Formula; Symmetry; Method; Bulk modulus B0 [GPa]
hexagonal C2HfSi; P63mc; PBEsol; 174
trigonal C4SiTa2Ti; P3m1; SevenNet-0 (machine-learned potential); 206
tetragonal silver calcium tin selenide Ag2CaSnSe4; I-42m; SevenNet-l3i5 (machine-learned potential); 35
tetragonal ordered K2RbAu2Br0.5Cl0.5; I-4m2; PET-OMat-S (machine-learned potential); 14
cubic potassium lithium antimonide KLi2Sb; Fm-3m; HSE06; 27
Cu2MnSiSe4; I-42m; LDA; 78
tetragonal intermetallic CaY2Zn2Au; I4mm; MACE-MPA-0 (machine-learned potential); 49
tetragonal intermetallic Mo7Ag; P4/mmm; EAM (force field); 220